At the r2SCAN level, an interstitial Ru atom (Ru_i) in monoclinic hafnium oxide (net spin 0 μB at charge 0 and 1 μB at charge -1, in a metastable form at charge -1) (remark: one charge is never the lowest (negative U); the host also self-traps holes; such values missed their lab check) shows a 0 K emission peak width (FWHM) for capture of a VBM hole by the -1 charge state of 0.38 eV.